4H-SiC, Ti atom occupying a Si lattice site next to antisite Si on the C sublattice (Ti_Si–Si_C), in its lowest form at each charge by r2SCAN (remark: not checked against measurements) → relaxation volume in charge state -1 with the Fermi level at the valence band maximum 20.1 Å³, V_rel (q = -1, EF = CBM) 19.7 Å³, dΔE_f/dε for (001) in-plane biaxial strain (positive in tension), q = -1, εF = 0 at the VBM -614 meV/%, dE_f/dε for uniaxial stress ∥ [100] (ε > 0 in tension, q = -1, EF = E_VBM, min. over orientations) -249 meV/%, maximum strain derivative of the defect formation energy over orientations, uniaxial tension along [100], charge state -1, Fermi level at the VBM -240 meV/%
a-GaZnO (Ga:Zn = 5:1), nearest metal to an H on metal at an O vacancy holding one H (charge -1; with two electrons trapped on metals) by r2SCAN (remark: such values missed their lab check; a learned potential made the glass; some sites include a lasting rearrangement of the glass) → site-averaged magnitude of the ⁷¹Ga NMR quadrupolar coupling C_Q (21 such Ga sites) 21.2 MHz, ⁷¹Ga nuclear quadrupole coupling constant C_Q (smallest absolute value, 21 sites with Ga in that position) 6.1 MHz, largest magnitude of the ⁷¹Ga quadrupole coupling constant C_Q over 21 sites where the metal is Ga 37.0 MHz, standard deviation (1σ) of the magnitude of the ⁷¹Ga quadrupolar coupling constant C_Q over 21 sites where that atom is Ga 7.8 MHz, mean absolute quadrupolar coupling constant C_Q (e²qQ/h) of ⁷¹Ga over the 12 sites with 3 O and 1 H neighbours 21.8 MHz, mean absolute quadrupolar coupling constant C_Q (e²qQ/h) of ⁷¹Ga over the 9 sites with 4 O and 1 H neighbours 20.5 MHz